Relaxed structures from a DFT study of interstitial H near the interface of Al2O3 on In-terminated InAs(001)

They can include metastable forms and reference structures, such as a clean host or a free molecule. Learned potentials proposed many of the starting structures, and made any amorphous part.

A periodic cell (Al62As40H3In48O104, charge -1), relaxed in r2SCAN:
257
Lattice="12.2171 0 0 0 12.2171 0 -0.1269 -0.2775 28.9809" pbc="T T T"
In 3.208 5.435 0.074
In 2.69 0.24 0.242
In 8.949 6.212 0.609
In 6.332 8.779 0.702
In 11.913 8.991 0.652
In 6.025 3.23 0.815
In 9.341 11.706 0.82
As 1.379 4.184 1.535
As 4.417 7.329 1.657
As 1.475 10.627 1.736
As 4.448 1.435 1.863
As 10.739 1.379 1.905
As 7.623 4.648 2.222
As 10.564 7.447 2.231
As 7.493 10.56 2.22
In 2.984 8.999 3.215
In 0.082 5.826 3.284
In 2.891 2.956 3.362
In 0.046 12.082 3.446
In 9.185 2.922 3.468
In 5.902 6.098 3.542
In 5.917 12.161 3.534
In 9.082 9.037 3.673
As 1.515 7.466 4.811
As 7.567 1.435 4.935
As 4.417 4.449 4.937
As 10.74 4.431 4.935
As 4.435 10.492 4.9
As 1.498 1.413 4.974
As 10.703 10.604 4.996
As 7.493 7.522 5.075
In 6.017 2.953 6.446
In 9.124 5.939 6.428
In -0.014 8.961 6.417
In 12.173 2.904 6.511
In 2.968 6.016 6.479
In 6.005 9.095 6.532
In 2.997 12.061 6.466
In 9.098 12.107 6.466
As 10.632 7.476 7.947
As 4.536 1.379 7.964
As 10.615 1.398 7.998
As 7.575 4.449 7.957
As 1.465 4.463 7.996
As 4.538 7.497 8.008
As 1.469 10.526 7.954
As 7.574 10.602 8.008
In 3.001 2.914 9.475
In 9.082 2.933 9.5
In 12.107 5.935 9.515
In 6.074 5.958 9.525
In 9.099 9.007 9.473
In 3.051 9.077 9.483
In 12.143 12.047 9.466
In 6.064 -0.091 9.551
As 1.517 7.492 10.891
As 1.435 1.393 10.97
As 4.547 4.392 11.021
As 7.6 7.484 11.041
As 10.633 10.532 10.993
As 7.585 1.448 11.074
As 10.605 4.39 11.072
As 4.527 10.6 11.058
In 2.983 5.967 12.434
In 0.087 9.055 12.405
In 2.961 -0.056 12.528
In 9.159 -0.102 12.513
In 6.023 8.988 12.535
In 12.102 2.797 12.577
In 6.051 2.93 12.643
In 9.135 5.973 12.588
As 10.918 7.438 13.872
As 1.479 4.401 13.966
As 4.387 7.509 14.003
As 7.553 10.613 13.95
As 1.413 10.661 14.038
As 10.729 1.207 14.229
As 4.466 1.385 14.167
As 7.521 4.529 14.182
In 9.341 9.115 15.08
In 8.831 2.58 15.31
In 3.207 3.245 15.517
In 0.082 5.917 15.54
In 2.929 9.203 15.536
In 5.783 5.93 15.613
H 8.316 7.712 15.622
In 5.9 11.891 15.595
O 7.242 1.323 15.933
In 12.059 11.716 15.902
O 11.116 9.844 16.227
O 4.718 10.106 16.234
O 4.053 4.946 16.501
O 11.05 4.984 16.795
O 6.455 7.508 16.867
O 1.475 6.706 17.005
Al 5.219 8.693 17.191
O 8.603 9.68 17.314
O 1.442 0.052 17.374
O 8.989 2.616 17.382
O 2.395 2.66 17.371
O 3.862 7.628 17.361
Al 3.102 6.037 17.541
O 9.844 7.583 17.52
Al 8.061 7.939 17.491
O 1.873 9.623 17.568
Al 7.271 1.353 17.689
O 8.222 5.277 17.705
Al 9.894 5.834 17.696
O 5.937 0.142 17.821
O 11.514 1.583 17.771
Al 10.678 9.163 17.783
Al 0.995 1.653 17.964
Al 1.38 8.063 18.146
O 8.639 0.422 18.398
Al 8.249 3.744 18.509
O 5.936 9.591 18.496
Al 8.794 10.932 18.508
Al 1.97 11.083 18.546
Al 9.999 1.693 18.664
O 6.73 2.789 18.656
O 11.997 8.45 18.828
O 10.55 10.692 18.762
Al 5.264 11.165 18.845
Al 2.924 3.205 18.988
O 2.64 4.947 18.984
O 7.634 7.622 19.265
O 3.572 11.132 19.307
O 5.508 5.139 19.363
O 10.01 5.819 19.451
O 2.319 7.445 19.498
O 1.588 2.179 19.615
O 9.204 2.986 19.815
Al 6.344 6.516 19.864
O 8.161 10.202 19.917
Al 5.799 3.547 19.968
O 0.84 11.524 19.965
O 4.217 2.696 20.106
Al 6.699 9.146 20.11
Al 11.239 11.51 20.151
O 10.626 0.926 20.283
O 0.225 6.197 20.371
O 5.292 7.89 20.358
O 11.521 3.42 20.522
Al 1.967 5.782 20.455
Al 11.651 7.857 20.466
Al 11.116 5.075 20.574
Al 3.569 7.958 20.606
O 5.753 10.833 20.608
Al 9.014 6.664 20.713
O 9.917 8.18 20.856
Al 0.824 2.839 21.046
O 7.43 6.063 21.197
Al 10.063 2.371 21.33
Al 4.057 10.883 21.271
O 3.003 9.435 21.379
Al 8.986 9.743 21.412
Al 1.467 -0.007 21.525
O 3.197 0.238 21.543
O 6.706 3.567 21.484
O 10.628 10.573 21.542
O 5.86 1.06 21.622
O 1.755 4.251 21.565
O 3.19 6.532 21.58
Al 4.206 1.731 21.694
O 7.438 8.723 21.79
O 10.067 5.627 21.855
O 0.213 8.38 21.906
O 0.748 1.462 22.138
O 8.723 1.61 22.279
Al 6.469 11.661 22.269
O 8.204 11.077 22.387
Al 7.043 2.137 22.49
Al 7.116 5.093 22.649
O 0.9 10.948 22.569
Al 1.676 9.276 22.675
O 10.864 2.995 22.934
O 4.966 10.91 22.885
O 5.336 5.13 23.045
O 3.902 2.724 23.051
Al 4.059 6.329 23.079
Al 11.444 10.813 23.13
Al 1.485 4.566 23.347
O 0.041 5.522 23.275
Al 6.743 8.081 23.259
Al 8.949 0.173 23.399
O 10.81 0.249 23.449
O 8.527 4.316 23.402
Al 10.391 4.876 23.508
Al 12.075 7.342 23.468
O 4.963 7.791 23.517
O 7.052 0.495 23.716
Al 11.966 1.748 23.68
O 1.52 7.866 23.794
O 7.371 6.567 23.898
O 2.722 9.881 24.015
O 6.503 2.878 24.083
Al 4.881 3.725 24.064
O 2.865 5.424 24.092
O 0.975 3.163 24.258
O 10.536 6.83 24.256
O 11.479 9.496 24.267
Al 4 10.959 24.362
O 6.768 9.221 24.59
O 3.863 0.326 24.927
Al 8.294 3.654 25.014
O 8.929 11.496 25.005
O 0.4 1.012 25.303
Al 6.63 1.282 25.263
O 10.018 4.236 25.316
Al 5.053 8.311 25.339
Al 2.098 8.737 25.29
Al 7.485 10.548 25.391
O 4.63 4.529 25.684
Al 7.275 6.395 25.714
O 3.432 7.589 25.7
O 8.243 2.017 25.778
Al 3.378 5.796 25.815
O 4.556 9.977 25.788
Al 1.198 2.536 25.888
Al 10.351 6.916 25.968
Al 11.859 9.451 26.024
O 7.237 4.633 26.086
O 6.451 11.836 26.098
O 0.734 7.933 26.155
O 1.287 10.323 26.167
Al 3.873 1.277 26.348
O 5.417 2.119 26.261
O 5.894 7.188 26.332
O 8.69 7.085 26.468
Al 0.54 11.905 26.493
O 11.192 11.093 26.607
O 2.688 2.421 26.662
Al 9.503 11.371 26.692
O 10.634 8.45 26.84
Al 5.823 3.767 26.939
Al 10.851 4.133 26.858
O 11.434 5.82 26.899
O 8.299 10.006 26.905
Al 5.129 11.08 27.015
O 0.155 3.288 27.057
O 2.235 5.621 27.141
Al 0.755 6.645 27.343
O 3.961 -0.015 27.629
Al 8.575 2.021 27.558
Al 9.038 8.575 27.69
O 8.966 0.313 27.899
O 10.04 2.918 27.897
H 6.892 10.138 27.921
O 0.891 0.506 28.04
O 7.091 2.769 28.106
H 9.386 5.173 28.162
O 5.953 10.09 28.218
O 4.882 4.217 28.419
In 11.969 2.19 28.862
O 0.81 7.244 28.939
O 7.964 7.766 28.89
O 10.001 9.714 28.914

A periodic cell (Al62As40H3In48O104, charge -1), relaxed in r2SCAN:
257
Lattice="12.2171 0 0 0 12.2171 0 -0.1269 -0.2775 28.9809" pbc="T T T"
In 3.298 5.427 0.102
In 2.667 0.168 0.304
In 8.966 6.183 0.611
In 11.853 9.067 0.564
In 6.113 3.049 0.72
In 9.262 11.802 0.679
In 6.421 8.748 0.771
As 1.353 4.204 1.46
As 4.452 7.322 1.691
As 1.422 10.603 1.772
As 10.716 1.379 1.883
As 4.374 1.473 1.866
As 7.492 10.638 2.143
As 7.555 4.637 2.153
As 10.582 7.483 2.175
In 2.978 8.99 3.216
In 2.835 3.005 3.342
In 0.071 5.839 3.262
In 9.15 2.955 3.391
In 0.017 12.111 3.444
In 5.869 -0.026 3.49
In 5.902 6.061 3.555
In 9.078 9.075 3.603
As 1.494 7.471 4.807
As 7.551 1.449 4.884
As 4.388 4.446 4.944
As 10.707 4.447 4.895
As 4.424 10.508 4.88
As 1.473 1.442 4.965
As 7.493 7.555 5.024
As 10.671 10.624 4.979
In 6.006 2.947 6.427
In 9.108 5.967 6.396
In 12.175 8.977 6.399
In 2.982 12.084 6.445
In 9.066 12.133 6.442
In 12.138 2.931 6.489
In 2.952 6.031 6.477
In 5.999 9.107 6.504
As 7.555 4.47 7.928
As 10.609 7.493 7.936
As 1.446 10.549 7.93
As 4.521 1.391 7.958
As 10.586 1.42 7.98
As 1.44 4.477 7.983
As 4.528 7.518 7.991
As 7.553 10.621 7.992
In 12.121 12.07 9.447
In 6.048 -0.077 9.546
In 2.986 2.937 9.463
In 9.057 2.959 9.484
In 12.081 5.947 9.502
In 6.053 5.968 9.511
In 9.075 9.028 9.46
In 3.03 9.098 9.458
As 1.5 7.503 10.867
As 1.414 1.418 10.956
As 4.526 4.412 11.024
As 7.579 7.497 11.029
As 4.503 10.615 11.045
As 10.611 10.557 10.978
As 7.568 1.471 11.068
As 10.578 4.411 11.067
In 2.942 5.98 12.435
In 0.057 9.056 12.374
In 9.136 -0.085 12.513
In 2.959 -0.016 12.51
In 5.99 8.991 12.521
In 12.08 2.816 12.571
In 6.044 2.956 12.646
In 9.122 6.004 12.592
As 10.898 7.473 13.886
As 7.531 10.609 13.931
As 1.429 4.429 13.983
As 4.356 7.514 14.002
As 1.392 10.679 13.982
As 10.71 1.226 14.236
As 4.464 1.406 14.169
As 7.52 4.552 14.194
In 9.321 9.15 15.117
In 8.843 2.622 15.353
In 3.183 3.264 15.499
In 2.909 9.249 15.489
In 0.046 5.953 15.579
In 5.777 5.958 15.616
In 5.914 11.907 15.592
H 8.396 7.681 15.692
O 7.264 1.347 15.936
In 12.051 11.697 15.856
O 4.681 10.135 16.224
O 11.125 9.828 16.259
O 4.046 4.955 16.49
O 6.434 7.585 16.798
O 11.024 5.109 16.903
O 1.477 6.726 17.013
Al 5.177 8.726 17.192
O 8.452 9.788 17.216
O 1.415 0.07 17.321
O 2.349 2.682 17.348
O 8.991 2.649 17.437
O 3.852 7.633 17.425
Al 3.103 6.037 17.54
Al 8.013 8.046 17.488
O 1.866 9.644 17.547
Al 7.262 1.384 17.692
O 9.8 7.687 17.669
O 5.918 0.184 17.795
O 11.476 1.591 17.839
O 8.194 5.304 17.772
Al 9.839 5.924 17.801
Al 10.777 9.169 17.84
Al 0.96 1.658 17.938
Al 1.417 8.082 18.155
O 8.61 0.441 18.424
O 5.87 9.624 18.508
Al 8.771 10.944 18.47
Al 1.968 11.117 18.505
O 6.704 2.83 18.637
Al 8.242 3.767 18.565
Al 9.962 1.698 18.728
O 10.53 10.702 18.751
Al 5.25 11.217 18.833
O 12.047 8.47 18.902
Al 2.885 3.21 18.968
O 2.607 4.956 18.974
O 7.553 7.693 19.223
O 5.46 5.214 19.314
O 3.555 11.198 19.285
O 2.288 7.462 19.537
O 1.568 2.162 19.589
O 9.942 5.797 19.561
Al 6.34 6.559 19.841
O 9.127 2.96 19.907
Al 5.726 3.61 19.89
O 8.189 10.169 19.881
O 0.829 11.562 19.913
O 4.199 2.692 20.062
Al 6.688 9.177 20.097
Al 11.23 11.517 20.147
O 10.568 0.908 20.346
O 0.178 6.192 20.431
O 5.293 7.922 20.399
O 11.47 3.388 20.542
Al 1.943 5.8 20.452
Al 11.09 5.043 20.622
Al 11.699 7.883 20.559
Al 3.572 7.969 20.609
O 5.78 10.937 20.585
Al 9.048 6.617 20.888
Al 0.798 2.833 21.003
O 9.947 8.127 20.973
O 7.412 6.088 21.203
Al 4.101 10.938 21.26
Al 1.5 0.036 21.45
Al 10.006 2.336 21.417
O 6.536 3.655 21.438
O 3.065 9.482 21.363
Al 8.994 9.749 21.396
O 3.233 0.287 21.539
O 1.716 4.25 21.504
O 10.669 10.522 21.519
O 3.208 6.515 21.554
Al 4.229 1.796 21.706
O 5.904 1.154 21.844
O 7.454 8.745 21.791
O 10.029 5.465 21.984
O 0.326 8.39 21.962
O 0.754 1.471 22.102
O 8.249 11.126 22.314
Al 6.51 11.723 22.338
O 8.65 1.578 22.428
O 0.93 10.994 22.492
Al 7.078 2.424 22.59
Al 6.995 5.138 22.643
Al 1.776 9.382 22.654
O 3.622 2.859 22.94
O 4.983 10.93 22.86
O 10.873 2.99 22.995
O 5.262 5.166 23.1
Al 4.004 6.418 23.094
Al 11.501 10.781 23.094
Al 1.615 4.457 23.308
O 0.235 5.547 23.344
Al 6.776 8.114 23.265
O 10.856 0.222 23.413
O 8.027 3.931 23.416
Al 8.969 0.109 23.462
O 4.992 7.824 23.526
Al 10.722 4.945 23.576
Al 0.103 7.43 23.644
Al 12.008 1.689 23.657
O 1.862 7.925 23.685
O 7.417 6.547 23.863
O 7.044 0.063 24.036
Al 4.701 3.718 23.992
O 6.074 2.573 24.139
O 2.86 5.455 24.102
O 2.717 10.131 24.056
O 0.98 3.112 24.247
O 10.679 6.801 24.243
O 11.695 9.422 24.209
Al 4.127 11.072 24.381
O 6.788 9.245 24.601
O 4.404 0.45 25.044
O 9.105 11.37 24.982
Al 8.3 3.597 25.107
O 0.547 0.882 25.25
O 9.976 4.306 25.225
Al 2.216 8.811 25.25
Al 6.375 1.165 25.338
Al 5.145 8.358 25.326
Al 7.47 10.702 25.334
O 4.511 4.52 25.63
Al 7.299 6.367 25.685
O 8.105 1.986 25.824
Al 3.353 5.873 25.805
O 3.494 7.663 25.763
O 0.731 7.755 25.828
O 4.623 10.026 25.764
Al 1.24 2.442 25.856
Al 10.384 6.864 25.942
Al 11.953 9.335 25.993
O 7.196 4.598 26.121
O 5.9 7.131 26.28
O 1.403 10.152 26.285
O 8.726 7.017 26.424
O 6.533 11.801 26.446
Al 3.994 1.291 26.539
O 11.34 10.946 26.505
Al 0.644 11.795 26.488
O 2.748 2.402 26.594
O 5.531 2.155 26.664
Al 9.643 11.109 26.651
Al 5.648 3.913 26.809
Al 10.863 4.082 26.784
O 10.685 8.385 26.811
O 8.31 9.91 26.784
O 11.471 5.752 26.855
O 0.143 3.19 26.971
Al 5.148 10.994 27.142
O 2.268 5.638 27.156
Al 0.772 6.641 27.239
Al 8.642 1.781 27.552
Al 9.008 8.544 27.624
O 3.916 -0.088 27.662
O 9.368 0.193 27.748
O 9.999 2.895 27.755
O 0.931 0.458 28.008
H 4.412 9.082 28.116
H 9.443 5.138 28.181
O 5.031 4.258 28.417
O 5.136 9.678 28.354
O 0.824 7.492 28.704
O 7.476 1.792 28.793
In 11.912 2.116 28.794
O 7.972 7.712 28.836
O 9.965 9.761 28.79

A periodic cell (Al62As40H3In48O104, charge +1), relaxed in r2SCAN:
257
Lattice="12.2171 0 0 0 12.2171 0 -0.1269 -0.2775 28.9809" pbc="T T T"
In 3.202 5.433 0.068
In 2.696 0.212 0.244
In 8.94 6.2 0.595
In 11.908 8.971 0.63
In 6.324 8.777 0.681
In 6.023 3.222 0.811
In 9.335 11.709 0.807
As 1.383 4.183 1.548
As 4.418 7.324 1.672
As 1.465 10.609 1.746
As 4.445 1.428 1.868
As 10.736 1.376 1.918
As 7.624 4.636 2.231
As 10.557 7.435 2.223
As 7.491 10.555 2.212
In 2.983 8.992 3.22
In 0.076 5.825 3.273
In 2.893 2.949 3.366
In 9.185 2.917 3.478
In 5.904 6.086 3.548
In 0.044 12.075 3.452
In 5.918 12.149 3.525
In 9.079 9.031 3.657
As 1.512 7.454 4.822
As 7.565 1.423 4.944
As 10.743 4.429 4.943
As 4.436 10.486 4.907
As 1.496 1.408 4.983
As 4.417 4.441 4.954
As 10.694 10.594 5.003
As 7.496 7.519 5.076
In 9.123 5.936 6.423
In -0.015 8.956 6.417
In 6.022 2.948 6.453
In 12.17 2.897 6.513
In 2.967 6.008 6.49
In 6.004 9.084 6.531
In 2.993 12.052 6.463
In 9.093 12.097 6.475
As 4.534 1.369 7.971
As 10.609 1.395 8.004
As 7.582 4.446 7.962
As 1.457 4.455 8.013
As 4.535 7.494 8.017
As 10.633 7.466 7.957
As 1.466 10.521 7.957
As 7.566 10.592 8.024
In 3 2.903 9.482
In 9.081 2.929 9.505
In 12.106 5.933 9.535
In 6.077 5.954 9.521
In 9.102 9 9.48
In 3.046 9.075 9.485
In 12.136 12.04 9.462
In 6.056 12.121 9.564
As 1.511 7.499 10.9
As 1.433 1.375 10.977
As 4.548 4.386 11.012
As 7.6 7.479 11.046
As 10.639 10.524 10.995
As 7.586 1.446 11.077
As 10.597 4.385 11.094
As 4.509 10.603 11.071
In 2.983 5.962 12.419
In 0.082 9.051 12.428
In 6.029 8.998 12.535
In 9.144 12.09 12.502
In 2.945 -0.067 12.563
In 12.125 2.804 12.582
In 6.037 2.919 12.639
In 9.14 5.99 12.612
As 10.911 7.454 13.904
As 1.487 4.409 13.964
As 4.384 7.512 13.971
As 7.544 10.621 13.956
As 1.395 10.652 14.077
As 10.713 1.207 14.199
As 4.456 1.393 14.172
As 7.507 4.526 14.169
In 9.317 9.127 15.107
In 8.825 2.584 15.315
In 3.206 3.256 15.526
In 0.083 5.911 15.546
In 5.78 5.952 15.601
H 8.301 7.704 15.605
In 2.938 9.183 15.564
In 5.892 11.902 15.601
O 7.236 1.336 15.929
In 12.035 11.774 15.934
O 11.095 9.911 16.232
O 4.742 10.105 16.191
O 4.057 4.971 16.482
O 11.058 4.968 16.794
O 6.46 7.497 16.867
O 1.471 6.72 16.99
Al 5.242 8.708 17.174
O 1.446 0.046 17.348
O 3.856 7.661 17.259
O 8.599 9.667 17.313
O 9.008 2.629 17.369
O 2.39 2.655 17.36
Al 3.104 6.064 17.543
O 9.864 7.587 17.494
Al 8.069 7.915 17.502
O 1.866 9.62 17.557
Al 7.258 1.354 17.69
O 11.506 1.498 17.708
O 8.238 5.288 17.693
Al 9.914 5.836 17.697
O 5.925 0.144 17.809
Al 10.68 9.177 17.783
Al 0.992 1.642 17.956
Al 1.369 8.065 18.148
O 8.633 0.421 18.374
Al 8.256 3.751 18.5
O 5.934 9.6 18.488
Al 8.786 10.93 18.506
Al 1.967 11.081 18.539
Al 9.999 1.682 18.647
O 6.732 2.799 18.641
O 11.997 8.461 18.832
O 10.541 10.696 18.764
Al 5.261 11.172 18.854
Al 2.919 3.199 18.984
O 2.642 4.942 18.963
O 7.636 7.622 19.264
O 3.565 11.134 19.292
O 5.513 5.145 19.352
O 2.37 7.427 19.445
O 10.024 5.833 19.45
O 1.572 2.175 19.597
O 9.205 2.98 19.797
Al 6.348 6.516 19.872
O 8.153 10.208 19.915
O 0.837 11.528 19.95
Al 5.798 3.551 19.963
O 4.216 2.696 20.096
Al 6.695 9.149 20.11
Al 11.236 11.51 20.153
O 10.635 0.934 20.26
O 5.292 7.892 20.347
Al 1.979 5.77 20.445
O 0.243 6.212 20.357
O 11.521 3.428 20.496
Al 11.645 7.864 20.472
Al 11.134 5.086 20.574
Al 3.571 7.96 20.605
O 5.744 10.833 20.608
Al 9.022 6.665 20.721
O 9.914 8.188 20.854
Al 0.815 2.835 21.038
O 7.437 6.063 21.198
Al 10.062 2.375 21.317
Al 4.053 10.882 21.281
O 2.996 9.434 21.375
Al 8.981 9.75 21.414
Al 1.467 -0.007 21.517
O 3.196 0.239 21.535
O 6.705 3.57 21.478
O 1.76 4.241 21.549
O 10.624 10.581 21.545
O 5.859 1.062 21.62
O 3.183 6.536 21.574
Al 4.206 1.733 21.693
O 7.433 8.726 21.788
O 10.081 5.635 21.854
O 0.212 8.375 21.913
O 0.747 1.461 22.131
O 8.725 1.614 22.269
Al 6.466 11.667 22.275
O 8.198 11.082 22.388
Al 7.043 2.141 22.488
O 0.896 10.948 22.557
Al 7.118 5.095 22.651
Al 1.67 9.278 22.682
O 10.875 3 22.916
O 4.961 10.913 22.889
O 3.898 2.729 23.048
O 5.335 5.137 23.039
Al 4.057 6.335 23.076
Al 11.444 10.822 23.135
Al 1.497 4.551 23.338
O 0.052 5.507 23.26
Al 6.743 8.085 23.261
Al 8.949 0.18 23.394
O 10.811 0.26 23.449
O 8.532 4.319 23.4
Al 10.398 4.867 23.504
Al 12.091 7.319 23.462
O 4.962 7.795 23.518
O 7.054 0.506 23.715
Al 11.969 1.75 23.679
O 1.524 7.865 23.8
O 7.372 6.571 23.901
O 2.709 9.892 24.021
O 6.502 2.885 24.085
Al 4.88 3.732 24.058
O 2.869 5.42 24.088
O 0.98 3.157 24.261
O 10.558 6.825 24.263
O 11.483 9.523 24.287
Al 3.995 10.962 24.367
O 6.769 9.222 24.595
O 3.877 0.327 24.944
Al 8.294 3.657 25.012
O 8.931 11.502 25.003
O 0.398 1.014 25.319
Al 6.627 1.286 25.266
O 10.027 4.223 25.312
Al 5.057 8.311 25.343
Al 2.102 8.738 25.296
Al 7.489 10.549 25.392
O 4.631 4.53 25.685
Al 7.282 6.403 25.716
O 3.436 7.586 25.701
O 8.242 2.021 25.783
Al 3.378 5.796 25.811
O 4.55 9.975 25.79
Al 1.203 2.536 25.893
Al 10.365 6.925 25.973
Al 11.865 9.46 26.038
O 7.243 4.64 26.09
O 6.455 11.837 26.101
O 0.741 7.938 26.167
O 1.293 10.33 26.196
O 5.423 2.121 26.278
O 5.903 7.196 26.345
Al 3.879 1.281 26.361
O 8.701 7.096 26.468
Al 0.541 11.911 26.512
O 11.192 11.1 26.637
O 2.685 2.416 26.684
Al 9.505 11.387 26.684
Al 5.824 3.776 26.938
Al 10.86 4.13 26.851
O 11.435 5.818 26.909
O 10.649 8.45 26.867
O 8.308 10.014 26.913
Al 5.127 11.081 27.009
O 0.164 3.288 27.071
O 2.241 5.618 27.145
Al 0.76 6.642 27.345
O 3.962 -0.018 27.643
Al 8.575 2.03 27.559
Al 9.037 8.576 27.69
O 8.969 0.321 27.905
O 10.047 2.921 27.905
H 6.894 10.139 27.912
O 0.888 0.507 28.076
O 7.099 2.784 28.117
H 9.354 5.155 28.148
O 5.955 10.091 28.214
O 4.879 4.221 28.43
In 11.955 2.194 28.862
O 7.962 7.761 28.896
O 9.995 9.701 28.944
O 0.822 7.225 28.952
